DFT results

1. LaPdPb [P31m], In substituting for Pb, 1 in 9: HSE06 density of states within about 0.4 eV of the Fermi level 0.333 states/eV per atom
2. Ta6Nb2CN3 [P2/m, no. 10], neutral Ta vacancy defect (v_{Ta}) (site 3 of 3), supercell of 24 atoms: r2SCAN+D3(BJ)-ATM density of states within about 0.4 eV of the Fermi level 0.397 states/eV per atom
3. A15 Cr3Ge, Zn substitutional on Cr (Zn_{Cr}), sublattice concentration 1/24: HSE06 density of states within about 0.4 eV of the Fermi level 0.501 states/eV per atom
4. alpha′-Ag3In, Nb substitutional on Ag (Nb_{Ag}), sublattice concentration 1/24: HSE06 density of states within about 0.4 eV of the Fermi level 0.267 states/eV per atom